DFT results

[DFT (PBEsol)] Zr2Ga3Al3 (I-4m2): lattice parameter a = 3.969 Å, length of lattice vector c = 17.08 Å, ρ = 5.833 g cm⁻³, average nearest-neighbor distance ⟨dNN⟩ = 2.809 Å, min. Al–1NN distance = 2.807 Å, d_max from Al to its first coordination shell = 3.012 Å
[PET-OMat-S (machine-learned potential)] rhombohedral CuPTe2 (R-3m): volume = 22.0 Å^3/atom
[DFT (PBEsol)] MoSe2, two-dimensional crystal, with the lattice vectors of MoS2: average nearest-neighbor distance ⟨dNN⟩ = 2.496 Å, geometric thickness (center to center of the outermost atoms) = 3.429 Å, mean distance between the selenium site and the 3 closest atoms = 2.496 Å
[DFT (PBEsol)] monoclinic Ga3P2N (Cc): direction-averaged hole mass mh (harmonic mean) = 0.266 m_e
[DFT (LDA)] trigonal Ca5ZnO6 (P-3m1): calculated minimum vertical band gap = 3.564 eV
[DFT (PBEsol)] tetragonal InGa3Sb4 (P-4m2): incompressibility = 49 GPa
[DFT (r2SCAN)] Nb3CN2 (Pmmm) (remark: doubtful: it includes the strain energy of another functional's geometry): energy relative to the ordered Pmmn structure = 5.257 meV atom⁻¹
[PBE+rVV10L] tetragonal Li3AsO4 (I4/mmm): CBM effective mass = 1.00 m_e
[DFT (PBEsol)] tetragonal Cd5S4Te (I-4m2) (remark: doubtful): direction-averaged hole mass mh (harmonic mean) = 0.555 m_e
[DFT (PBE)] orthorhombic MnCoNi2 (Pmmm), ε_[001] = -3%, uniaxial: lattice parameter a = 2.504 Å, b-axis length = 3.614 Å, length of lattice vector c = 4.887 Å, ρ = 8.682 g cm⁻³, average nearest-neighbor distance ⟨dNN⟩ = 2.419 Å, min. Co–1NN distance = 2.443 Å
[DFT (r2SCAN)] Ag3CuIn8 (C222): formation energy per atom = -0.04 eV atom⁻¹
[PET-OMat-S+D3(BJ) (machine-learned potential)] 1T-HfSe2 (remark: without LO-TO splitting): highest Γ-point phonon frequency = 221 cm^-1